formula & symmetry & case & method & remark & surface energy [J/m2] \\
\hline
Ca3SnSe4 & P4/mmm & (110) surface, 11.8 Å film & LDA & doubtful: it includes the strain energy of another functional's geometry & 0.52 \\
InCu(100) & I4/m & 9.4 Å thick & HISS & doubtful: it includes the strain energy of another functional's geometry & 0.87 \\
Ga₄Sr₃(100) & Immm & 4.3 Å thick & PBEsol & - & 0.74 \\
ZnRh₂Ge(110) & P4/mmm & 4.2 Å thick & r2SCAN+D3(BJ)-ATM & - & 1.68 \\
Sn₂AuCo₃(101̄0) & P3̄m1 & 11.2 Å thick & PBEsol & - & 1.47 \\
Hf2Se3 & C2/c & (010) surface, 5.6 Å film & HSE06 & doubtful: it includes the strain energy of another functional's geometry & 0.70 \\
VTi₃CN₃(112̄0) & R3m & 7.4 Å thick & HSE06 & doubtful: it includes the strain energy of another functional's geometry & 2.90 \\
Ta2MoSi2 & P4/mbm & (100) surface, 9.8 Å film & r2SCAN+SOC & - & 2.53 \\
NiLaO₆I(112̄0) & P312 & 7.8 Å thick & r2SCAN+rVV10 & doubtful: it includes the strain energy of another functional's geometry & 1.38 \\
Mg₂SrP₂(112̄0) & P3̄m1 & 10.7 Å thick & r2SCAN & - & 0.98 \\
ZnPd₄Sc₅(101) & P4/mmm & 9.6 Å thick & LDA & doubtful: it includes the strain energy of another functional's geometry & 1.93 \\
InPd₃(0001) & P6₃/mmc & 6.8 Å thick & MACE-MPA-0 (machine-learned potential) & - & 1.16 \\